Calculations on Y$_{2}$CuO$_{4}$ (I4/mmm) with DFT (PBE) (remark: doubtful) yield a density of electronic states g(E) within roughly 0.2 eV on either side of the Fermi level of 0.101 states/eV per atom.
With DFT (r2SCAN), we obtain for CrP (P6$_{3}$/mmc) (with the lattice vectors of CrAs) a density of electronic states g(E) within roughly 0.2 eV on either side of the Fermi level of 0.411 states/eV per atom, an avg. Fermi velocity v$_{F}$ of 3.730 10⁵ m/s, a spin polarisation of the electronic states near the Fermi level of 90.89 % and a highest spin magnetic moment among all atomic sites of 3.271 μ_B.
Calculations on Au2Cu2InSb (I4mm) with DFT (PBE) yield a density of electronic states g(E) within roughly 0.2 eV on either side of the Fermi level of 0.302 states/eV per atom.
Calculations on a free-standing 2D crystal of NbWS$_{4}$ (biaxial strain ε$_{∥}$ = +3.6%) with LDA (VWN) yield a density of electronic states g(E) within roughly 0.2 eV on either side of the Fermi level of 0.408 states/eV per atom.
With DFT (PBE), we obtain for Ca$_{2}$CdGe (Fmmm) a density of electronic states g(E) within roughly 0.2 eV on either side of the Fermi level of 0.346 states/eV per atom.
Calculations on A7 Sb ((0001) plane strained biaxially by +2%, remaining dimensions unchanged) with DFT (PBEsol) (remark: doubtful) yield a density of electronic states g(E) within roughly 0.2 eV on either side of the Fermi level of 0.077 states/eV per atom.
In the lab, Fe3Pt (Pm-3m) shows an ordered moment of 2.7 μB (ordered fcc, for Fe). Calculations on L12 Fe$_{3}$Pt (Pm$\bar{3}$m) with rSCAN yield a density of electronic states g(E) within roughly 0.2 eV on either side of the Fermi level of 0.978 states/eV per atom, an avg. Fermi velocity v$_{F}$ of 3.056 10⁵ m/s, a spin polarisation of the electronic states near the Fermi level of -78.46 % and a highest spin magnetic moment among all atomic sites of 3.035 μ_B.
Calculations on ScTi3N4 (Pm-3m) with DFT (LDA) yield a density of electronic states g(E) within roughly 0.2 eV on either side of the Fermi level of 0.393 states/eV per atom.
Calculations on Ta$_{5}$NbN$_{3}$ (Cm) with DFT (r2SCAN) yield a density of electronic states g(E) within roughly 0.2 eV on either side of the Fermi level of 0.333 states/eV per atom.
With PBE+D3(BJ), we obtain for NaAlSi (P4/nmm) (with the lattice vectors of NaAlGe) (remark: doubtful) a density of electronic states g(E) within roughly 0.2 eV on either side of the Fermi level of 0.131 states/eV per atom.
Calculations on Ni$_{4}$Cd$_{3}$Si$_{3}$ (Pm) with DFT (r2SCAN) yield a density of electronic states g(E) within roughly 0.2 eV on either side of the Fermi level of 0.261 states/eV per atom.
Calculations on AuCuSn2 (P-3m1) (-2.4% uniaxial strain along [0001]) with DFT (PBEsol) yield a density of electronic states g(E) within roughly 0.2 eV on either side of the Fermi level of 0.317 states/eV per atom, an avg. Fermi velocity v$_{F}$ of 11.49 10⁵ m/s, an E$_{strained}$ − E$_{unstrained}$ of 5.847 meV atom⁻¹ and a uniaxial stress σ (positive in tension) of -3.946 GPa.